First-principles data

[GFN1-xTB (tight binding)] tetragonal Ga3BP4 [P-4m2], +2.25% biaxial strain in the (001) plane, other dimensions held: lowest optical phonon at the zone centre (negative if imaginary) = 73.24 cm⁻¹